Simulation summary

the reaction CNC(CH2)NC* → CH2CNC* + CN* on Co(0001) / r²SCAN+rVV10//rev-vdW-DF2 (remark: the same calculation in rev-vdW-DF2 missed its lab check) / energy barrier for the surface reaction from the adsorbed initial state: 1.30 eV